First-principles data

Formula; Symmetry; System; Method; Remark; Formation energy E_f [eV]
BiLaNi; F-43m, #216; neutral v_Bi, 24-atom cell, μ_i = μ_i(pure element); r2SCAN; -; 3.6
CdPbS3Sn; P3m1, #156; neutral S_Pb, 24-atom cell, μ_i = μ_i(pure element); r2SCAN; -; 1.6
K2NaCoN6O12; Fm-3; neutral H interstitial, 44-atom cell, from the pure elements; HSE06; -; 0.7
BFKO4P; Cc, #9; neutral v_P, 48-atom cell, μ_i = μ_i(pure element); PBEsol+D3(BJ); doubtful: it includes the strain energy of another functional's geometry; 11.2
AlCo2Ir2Ti2Zn; P-4m2, #115; neutral Al_Ti (site 1 of 2), 32-atom cell, μ_i = μ_i(pure element); PET-OMat-S (machine-learned potential); -; 0.2
AgAsO3; R-3, #148; neutral As_i, 30-atom cell, μ_i = μ_i(pure element); LDA; doubtful: it includes the strain energy of another functional's geometry; 2.0
Cd4Hg2Se5Te; Cm; neutral Te-on-Se antisite (site 5 of 5), 36-atom cell, from the pure elements; HSE06; doubtful: it includes the strain energy of another functional's geometry; 0.3
CN2O3Ti6; P-1, #2; neutral v_N, 36-atom cell, μ_i = μ_i(pure element); r2SCAN+rVV10; -; 4.2